{"compound": "GeSc2Se2Te2", "space_group": "I-4m2", "method": "r2SCAN", "calculated E_g (direct) [eV]": 0.830}